Calculated properties

MgPt2Ga [P4/mmm], Mg_Pt^{0}, 32-atom cell by r2SCAN+SOC → density of states within about 0.4 eV of the Fermi level 0.276 states/eV per atom
Ta2Co [I4/mcm], Si_Co, 1 in 8 by hybrid DFT (HSE06) → density of states within about 0.4 eV of the Fermi level 0.635 states/eV per atom
Pt5NiGe3 [Cm], V_Ge^{0} (next to 2 Ni and 7 Pt), 27-atom cell by DFT-PBEsol → density of states within about 0.4 eV of the Fermi level 0.536 states/eV per atom
Cu3SbSe4 [I-42m], As substituting for Cu (site 1 of 2), 1 in 12 by DFT-PBEsol → density of states within about 0.4 eV of the Fermi level 0.416 states/eV per atom
ScAuIn5 [P4/mmm], Sc_In^{0} (12-fold site), 28-atom cell by hybrid DFT (HSE06) → density of states within about 0.4 eV of the Fermi level 0.385 states/eV per atom
LaIrAuAl5 [Imm2], V_Au^{0}, 32-atom cell by DFT (r2SCAN) → density of states within about 0.4 eV of the Fermi level 0.343 states/eV per atom
TaMo10 [C2/m], V_Mo^{0} (site 4 of 5), 33-atom cell by LDA (VWN) → density of states within about 0.4 eV of the Fermi level 0.660 states/eV per atom
SrLa3Au4 [P4/mmm], Sr_La^{0} (site 2 of 3), 32-atom cell by BEEF-vdW → density of states within about 0.4 eV of the Fermi level 0.845 states/eV per atom
6H-BaFeO3 [P63/mmc] by r2SCAN+rVV10 → density of states within about 0.4 eV of the Fermi level 0.228 states/eV per atom, spin polarisation near the Fermi level -92.14 %, largest spin moment on one atom 3.751 μB
tin ditelluride [P6_3mc], Bi_Sn, 1 in 8 by HSE12 → density of states within about 0.4 eV of the Fermi level 0.362 states/eV per atom
Ta2MoWIr6Co6 [Imm2] by DFT (r2SCAN) (remark: doubtful: the cells may be in different spin or electronic states, so their differences needn't come from the stated change) → density of states within about 0.4 eV of the Fermi level 0.684 states/eV per atom, energy of mixing from TaWIr3Co3 and TaMoIr3Co3 in the Amm2 structure 23.47 meV/atom
Hf3C2Si [P6_3/mmc] by hybrid DFT (HSE06) → density of states within about 0.4 eV of the Fermi level 0.233 states/eV per atom, shear modulus (Hill average) 139.3 GPa, Young's modulus (Hill average) 336.0 GPa, elastic constant C11 365.8 GPa, elastic constant C12 98.43 GPa, elastic constant C13 107.7 GPa
Ti3Sn [Pm-3m], Cd substituting for Sn, 1 in 8 by DFT (LDA) → density of states within about 0.4 eV of the Fermi level 1.512 states/eV per atom
Cs2PbCrCl6 [I4/m], Bi_Pb, 1 in 4 by hybrid DFT (HSE06) (remark: doubtful: the run may have ended in a false, metastable or unconverged electronic or spin state) → density of states within about 0.4 eV of the Fermi level 0.102 states/eV per atom
Hf4Zr3C7 [Cm], N_C (site 4 of 7), 1 in 21 by r2SCAN+D3(BJ) → density of states within about 0.4 eV of the Fermi level 0.131 states/eV per atom
Ir3Pt [I4/mmm], C_i^{0}, 32-atom cell by r2SCAN+SOC → density of states within about 0.4 eV of the Fermi level 1.029 states/eV per atom